NdMg3Pt3In2 in Amm2; DFT-r2SCAN (remark: 4f moments left out); magnetic moment per atom: 0.00 Bohr magnetons per atom